First-principles data

Compound & Symmetry & System & Theory & Remark & Result \\
\hline
cubic Cu & Fm$\bar{3}$m, cubic & (111) cleavage through a layer of substitutional Pt on Cu sites, 1 Pt per 4 primitive in-plane unit cells (planar density 4.52 × 10¹⁴ cm⁻²), electrically neutral cell, fracture plane between layers 2.06 Å apart, Pt inside the crystal before fracture & r2SCAN meta-GGA & - & Bader charge of Pt -0.73 e; shortest Pt-Cu distance 2.527 Å; expansion normal to the sheet 0.12 Å \\
single Pt atom on freestanding monolayer 1H-MoTe$_2$ with an O_Te substitutional defect in the upper face & - & adsorption site on approach from below & r2SCAN+rVV10 & - & Bader charge of Pt -0.50 e; Hirshfeld moment of Pt 0.00 μB; net spin moment 0 μB; shortest Pt-Te distance 2.51 Å; shortest Pt-Mo distance 2.84 Å \\
free-standing monolayer 1H-MoS$_2$ with three empty S columns encircling one ring and one adsorbed Pt atom & - & where the atom settles on the sheet & r2SCAN+rVV10 & - & Bader charge of Pt -0.58 e; Hirshfeld moment of Pt 0.27 μB; net spin moment 2 μB; shortest Pt-Mo distance 2.52 Å \\
clean RuAl(110) slab & - & Pt atom (bonded to 3 C, and to 2 Al and 2 Ru of the surface) of intact adsorbed Pt(MeCp)Me3, θ = 1.00 nm⁻² & r2SCAN on r2SCAN+rVV10 geometries & partly dissociated, with a bond stretched by over 18%; at best metastable, as a reacted form is lower & Bader charge of Pt (ground state) -0.31 e; Bader charge of Pt (with the core hole, counting its charge) -0.22 e; adsorbate's gain of Bader electrons with the core hole (which overstates the charge transfer) 0.80 \\
adsorbate-free Pt(111) & - & surface Pt atom (bonded to 9 Pt, and to C of the adsorbate; 0.2 Å above the adsorbate-free surface's top heavy atom; one of 2 alike) beside the adsorbed product of the step Ru(dmbd)(CO)3 → Ru(dmbd)(CO)2* + CO* (dmbd = 2,3-dimethylbutadiene), θ = 0.94 nm⁻² & r2SCAN on r2SCAN+rVV10 geometries & the program warned about the relaxation's electronic state; the product may have lower forms & Bader charge of Pt (ground state) 0.02 e; Bader charge of Pt (with the core hole, counting its charge) 0.07 e; range of the initial-state Pt 4f7/2 shifts over the like atoms (highest less lowest) 0.13 eV \\
one Pt atom on substrate-free monolayer 1H-WSe$_2$ with a W-centred vacancy complex that includes all six Se neighbours, three from each face & - & where the atom settles on the sheet & r2SCAN+rVV10 & - & Bader charge of Pt -0.82 e; Hirshfeld moment of Pt 0.00 μB; net spin moment 0 μB; shortest Pt-W distance 2.52 Å \\